Simulation summary

r²SCAN gives the (11-20) surface of In2PSb [P3m1] (4.4 Å film) an E_vac − E_VBM of 5.46 eV.
PBEsol predicts that the (100) surface plane of HgMg3O6Zn2 [C2] (4.9 Å thick layer) has an electron affinity (EA) of 4.31 eV.
LDA gives the (100) surface plane of MoNb2W2 [C2/m] (6.5 Å thick layer) a work function φ of 3.81 eV.
PBEsol predicts that the (110) surface plane of NaTl-type lithium aluminide (20.2 Å thick layer) has a work function φ of 4.08 eV.